Simulation summary

Task: estimate the vdW-DF3-opt2 result for CoAl₆ in P1̄.
Answer: density of states within about 0.4 eV of the Fermi level 0.416 states/eV per atom

Q: What does HSE06 hybrid DFT give for a neutral Se vacancy (site 1 of 5) in NbW3S3Se5 in Pm (24-atom cell) (remark: doubtful: the average over energy may be far from the value at the Fermi level itself, and can even change the other way)?
A: The density of states within about 0.4 eV of the Fermi level is 0.094 states/eV per atom.

Task: estimate the r2SCAN+D3(BJ)-ATM result for In₈Sn₃ in C2/m.
Answer: density of states within about 0.4 eV of the Fermi level 0.436 states/eV per atom

Task: estimate the HSE06 hybrid DFT result for a neutral In-on-Pt antisite (site 2 of 4) in Ti2Pt9In in P4/mmm (24-atom cell).
Answer: density of states within about 0.4 eV of the Fermi level 0.352 states/eV per atom